{"compound": "tetragonal ZrNi5Si", "space_group": "#123", "method": "SOGGA11", "density of states N(E) averaged over approximately EF ± 0.4 eV [states/eV per atom]": 0.391}
{"compound": "Cd3Zn2S3Se2", "space_group": "Imm2", "system": "neutral Li interstitial, 30-atom cell, from the pure elements", "method": "r2SCAN+rVV10+SOC", "remark": "doubtful: it includes the strain energy of another functional's geometry", "energy of formation [eV]": 0.13}
{"compound": "Li2UN2", "space_group": "P-3m1", "system": "(11-20) surface, 6.9 Å film", "method": "PBEsol+SOC", "net magnetic moment μ [Bohr magnetons per atom]": 0.33}
{"compound": "orthorhombic BaSrGe3", "space_group": "#63", "method": "PET-OMAD-S (machine-learned potential)", "E_form [eV atom⁻¹]": -0.57}